Calculated properties

Compound & Space group & Functional & a-axis length [Å] & c [Å] & D_calc [g/cc] & Mean nearest-neighbour distance [Å] & Minimum distance from Se to its nearest neighbors [Å] & Distance from selenium to the furthest atom in its first coordination sphere [Å] & experiment \\
\hline
InSe & I4/mmm, no. 139 & r2SCAN & 4.174 & 11.51 & 6.419 & 2.648 & 2.648 & 3.386 & InSe (rhombohedral, R3m): density = 5.53 g/cm³ \\